Computed values

Formula	Symmetry	Case	Functional	Remark	Electron affinity [eV]	measured
Sc3In2Te6	C2/m	(110) surface, 11.9 Å film	GGA-PBEsol	-	4.67	-
Al2BAs3	-	(010) thin film, about 11 Å thick (on the ordered crystal's own axes), with P for the outermost As	GGA-PBEsol	-	4.11	-
ZrSHBr	-	neutral Zr vacancy in a sheet, 48-atom cell	GGA-PBEsol	doubtful	4.96	-
cadmium(II) telluride	Pbca	(100) surface, 7.8 Å film	LDA	-	4.89	CdTe (F-43m): electron affinity = 4.5 eV (300 K)
Ga5As2Sb3	I-4m2	(100) surface, 8.4 Å film	HSE	-	3.83	-
Ca3SeC3	P-6m2	(11-20) surface, 10.1 Å film	GGA-PBEsol	-	2.68	-
SrCo4Ge6	-	(001) thin film, about 8 Å thick (on the ordered crystal's own axes)	vdW-DF-cx	-	4.38	-
KScSe2	R-3m	(11-20) surface, 9.9 Å film	LDA	-	3.34	-